DFT results

PBE0 run on BrF5Sr (P-1) finished: volume = 18.8 Å³/atom
r²SCAN run on Co4Mn19Se14 (P-4m2) finished: volume = 21.5 Å³/atom
r²SCAN run on As10P2Ru4Th (C2/m) finished: volume = 17.8 Å³/atom
vdW-DF3-opt2 run on La2Ge3Te5Se3S2 (Pmn21) finished: volume = 26.9 Å³/atom